[optB88-vdW//rev-vdW-DF2] elementary step cyclo-CH(O)CHCHCHCH* → (Cp)* + O* over Mo(321) (remark: the same calculation in rev-vdW-DF2 missed its lab check): activation barrier from the adsorbed reactant = 0.23 eV
[r2SCAN+rVV10] Si22C22O33H66 supercell representing low-k OSG (SiCOH) with one terminal methyl per Si, reaction Si-CH3 + HCl → Si-Cl + CH4 of one molecule with one Si-CH3 bond, at a typical Si–C linkage of 1.84 Å, target Si bonded to 3 O and 1 C, leaving C to 3 H and 1 Si, with Si–C–X angles of 109°, 112° and 112° (remark: the glass is a bond-switching model): theoretical gap of the cell at Γ (before the molecule comes) = 5.89 eV, theoretical gap of the cell at Γ (with the molecule beside it, before it reacts) = 5.98 eV, theoretical gap of the cell at Γ (at the transition state) = 4.96 eV, theoretical gap of the cell at Γ (in the product) = 5.95 eV
[r2SCAN] amorphous phase of In-Ga-Zn-O with 3:1:1 cation stoichiometry, O atom (bonded to 3 In and 1 Zn; to 4 In without the defect; 3.69 Å from the defect) at interstitial H (charge -1; as a hydroxyl; nearest metals In at 2.7 Å, In at 2.8 Å, In at 2.9 Å, Ga at 2.9 Å and Zn at 3.1 Å) (remark: such values missed their lab check; a learned potential made the glass; it may ionize in a larger cell; metals trap two of the electrons, and in HSE06 such forms are almost never as stable as charge +1; includes a lasting rearrangement of the glass): quadrupole coupling C_Q of ¹⁷O = -2.08 MHz, field-gradient asymmetry η = 0.86
[rev-vdW-DF2] Mo(OH)* + H* → Mo* + H2O* step on the Si-terminated (110) facet of Mo5Si3 (remark: this method missed its lab check; probably too high; only an estimate, as no saddle converged): activation barrier from the separately adsorbed reactants = 1.93 eV
[transition-state theory on HSE06-D3(BJ)//r2SCAN+rVV10] non-crystalline Si3N4 with 4.3 surface NH2 and 4.3 surface NH per square nanometer, methanethiol adsorbed, A = 1.16 nm² per cell (remark: not checked against measurements; one patch of a glass that a learned potential made; the slab has a lower form): Arrhenius activation energy of molecular desorption (250 °C) = 0.60 eV, log10 of the rate constant of molecular desorption in s⁻¹ (150 °C) = 8.8, log10 of the rate constant of molecular desorption in s⁻¹ (250 °C) = 10.2, log10 of the rate constant of molecular desorption in s⁻¹ (350 °C) = 11.1, log10 of the rate constant of molecular desorption in s⁻¹ (450 °C) = 11.7
[HSE06 ΔSCF] HfO2/SiO2 on Si(110), O atom (bonded to 3 Hf at 1.98 to 2.15 Å; 4.3 Å into the amorphous HfO2 from the SiO2/HfO2 interface nearest the channel's upper face) in a stack (remark: atoms' shifts narrowly missed their lab check; one small model of the interface; includes this model's interface dipole): core-level O 1s binding-energy shift (relative to the mean line inside the amorphous SiO2 on the channel's upper face) = -2.17 eV
[ωB97X-D3(BJ)] gaseous MoCl4(OH)⁻, triplet, anion of: tetrachloro(hydroxo)molybdenum: largest Cl-Mo-O angle = 119 degrees
[r2SCAN+rVV10] Ge(100)-(2×1), with one H on each dimer atom, reaction Ge-H* + Sn(NMe2)4 → Ge-Sn(NMe2)3* + HNMe2 (ligand exchange on a hydrogen-ended surface), 1.28 nm² cell (remark: not checked against measurements): activation barrier (from the adsorbed state) = 0.18 eV, transition-state energy (relative to the separated reactants) = -0.54 eV, reverse barrier (from the adsorbed products) = 1.13 eV, overall barrier (largest rise from any state to a later one, desorption included) = 0.30 eV
[r2SCAN] Hf0.5Zr0.5O2 in the polar orthorhombic Pca2_1 structure with Y replacing 12.5% and Ge replacing 6.25% of the cations, charge-balanced by vacancies on 3.12% of the O sites, zero external stress, one Hf13Zr13Y4Ge2O62 SQS supercell, one domain, index 1 for the long axis and 3 for the polar axis, pointing along P relative to fluorite (remark: not checked against measurements): piezoelectric constant e31 = -1.04 C/m², piezoelectric constant e32 = -1.00 C/m², piezoelectric constant e15 = 0.01 C/m², piezoelectric constant e24 = 0.69 C/m²
[r2SCAN+rVV10] borophosphosilicate glass with three B and two P to 14 Si (modelled as Si28B6P4O75), reaction B-O + NH3 → B-NH2 + H-O of one molecule with one B-O bond, at one 1.36 Å bond picked for a low product, with the attacked B bonded to 3 O, and the leaving O to 1 B and 1 Si at an angle of 149° to the bond (remark: not checked against measurements; the glass is a bond-switching model): energy of the molecule beside the bond before it reacts (relative to the free gas and the empty glass) = -0.95 eV
[r2SCAN + a Boltzmann size-effect model] CaNi2Ge2 (I4/mmm), (001) single crystal, in-plane transport perpendicular to [100], fully diffuse surface scattering (p = 0) (remark: not checked against measurements; its bulk resistivity comes from a calculation that missed its lab check): square-wire resistivity at 295 K (5 nm wide) = 36.9 μΩ cm, square-wire resistivity at 295 K (10 nm wide) = 28.1 μΩ cm, square-wire resistivity at 295 K (20 nm wide) = 23.6 μΩ cm
[r2SCAN ΔSCF] alpha-quartz silicon dioxide (P3221), complex formed by germanium incorporated on the silicon sublattice and a sodium interstitial (Ge_Si–Na_i), charge +1, atom: Na with 6 O at 2.18 to 2.50 Å and 2 Si at 2.79 to 2.82 Å, part of the defect (remark: such values missed their lab check, which had only other elements): core-level Na 1s binding-energy shift (relative to interstitial Na at charge +1) = -0.09 eV, initial-state part of the Na 1s shift (relative to interstitial Na at charge +1) = -0.06 eV, final-state (screening) part of the Na 1s shift (relative to interstitial Na at charge +1) = -0.03 eV
[r2SCAN with semicore states] amorphous phase of In-Ga-Zn-O with 1:1:2 cation stoichiometry, O atom (bonded to 1 Ga and 2 Zn at 1.88 to 2.08 Å), quenched, defect-free, sample ID 4 (remark: such values missed their lab check; a learned potential made the glass): quadrupole coupling C_Q of ¹⁷O = 4.45 MHz
[ωB97X-D3(BJ)] gaseous GaCl(NH3), name: amminechlorogallium: Ga-Cl distance = 2.273 Å, Ga-N distance = 2.503 Å, Cl-Ga-N angle = 81 degrees
[r2SCAN+rVV10] wurtzite AlN alloyed with Sc at 8.33% of the cation sites, (0001) film, ε_xx = ε_yy = +1%, single SQS cell (Al44Sc4N48), single ferroelectric domain (remark: not checked against measurements): elastic constant C11 = 363 GPa, elastic constant C12 = 132 GPa, elastic constant C13 = 116 GPa, elastic constant C33 = 302 GPa, elastic constant C44 = 121 GPa
[r2SCAN] the coincidence interface of Cu(111) with O-terminated α-quartz SiO2(0001), matched at 4:1 surface cells, rotated by 0°, SiO2 strained by 2.8% and 2.8% (remark: not checked against measurements; an idealized interface; the bare oxygen-rich face may have a lower form; the clean interface may be only metastable): work of cleaving inside the Cu, leaving its interfacial layer attached = 3.17 J/m²
[harmonic transition-state theory on r2SCAN+rVV10//rev-vdW-DF2] surface reaction cyclo[CH(SiCl3)CHCHCHCH]* → (C5H5)* + SiCl3* over the Co/Si-terminated (110) plane of CoSi2 (remark: the same calculation in rev-vdW-DF2 missed its lab check on barriers): log10 of the forward rate constant in s⁻¹ (200 °C) = -6.3, log10 of the forward rate constant in s⁻¹ (300 °C) = -2.6, log10 of the forward rate constant in s⁻¹ (400 °C) = 0.0, log10 of the backward rate constant in s⁻¹ (300 °C, per site at unit coverages) = -7.3, log10 of the reaction probability per collision from the gas (300 °C) = -6.7
[r2SCAN+rVV10] hydroxylated monoclinic-phase HfO2(-111) with 2.3 terminal OH/nm² and 2.3 bridging OH/nm², after adsorbing 6.1 HF/nm², surface area of 1.31 nm² per cell (remark: a rebuilt layer, which a real surface needn't reach): mean Bader charge (added F bonded to 1 Hf) = -0.78 e, mean F-Hf bond length (added F bonded to 1 Hf) = 2.041 Å
[ωB97M-V//ωB97X-D3(BJ)] the gas-phase dissociative electron attachment e⁻ + SOF3 → SOF2 + F⁻ (remark: not checked against measurements): thermochemical threshold energy at 0 K = -2.41 eV
[r2SCAN+rVV10//rev-vdW-DF2] reaction Ni(CH3NC(CH3)NCH2)* → Ni* + CH3NC(CH3)NCH2* on Ni-terminated δ-Ni2Si(100) (axes b < a < c) (remark: the same calculation in rev-vdW-DF2 missed its lab check): activation barrier from the adsorbed reactant = 0.42 eV
[ωB97M-V//ωB97X-D3(BJ)] the gas-phase dissociative ionization e⁻ + SiHClI → SiClI + H⁺ + 2 e⁻ (remark: not checked against measurements): thermochemical threshold energy at 0 K = 15.38 eV
[ωB97M-V without VV10//ωB97X-D3(BJ)] gaseous BMe(NEtMe), name: (ethylmethylamido)(methyl)boron (remark: not checked against measurements): mean static electronic polarizability = 12.0 Å³
[r2SCAN + dilute-defect thermodynamics] Al2Ti (Cmmm), titanium vacancy (V_Ti), with b the longer of the a and b axes (remark: this method missed its lab check on diffusion in compounds; uses lower magnetic states in which it wasn't relaxed): effective (Arrhenius) formation energy at 300 °C (stoichiometric crystal) = 1.42 eV, effective (Arrhenius) formation energy at 300 °C (0.2 at.% excess Al) = 0.64 eV, effective (Arrhenius) formation energy at 300 °C (0.2 at.% excess Ti) = 2.19 eV
[HSE06+rVV10 on r2SCAN+rVV10 geometries] one Cd atom on free-standing monolayer h-BN with a divacancy, where it lands, in a periodic sheet of 70 atoms: highest filled level relative to the vacuum (on the atom's side) = -6.32 eV, lowest empty level relative to the vacuum (on the atom's side) = -2.18 eV